DFT results

When Y₄SiTeS₂ in P2/m, monoclinic is calculated with DFT-r2SCAN, the Te 5p-band center vs. E_F (occupied states) is -4.24 eV, the occupation n_3p per S atom is 4.7 and the S 3p-band center vs. E_F (occupied states) is -5.09 eV. When BiTiS3 in Pnma is calculated with r2SCAN+rVV10, the S 3p-band center vs. E_F (occupied states) is -3.79 eV. When RbNiUS₄ in P2₁/m, monoclinic is calculated with DFT-r2SCAN, the U 5f-band center vs. E_F (occupied states) is -0.94 eV, the occupation n_3p per S atom is 4.5 and the S 3p-band center vs. E_F (occupied states) is -3.00 eV. We ran DFT-r2SCAN on Lu₂Mo₂C₃ in C2/m, monoclinic and found that its C 2p-band center vs. E_F (occupied states) is -3.84 eV.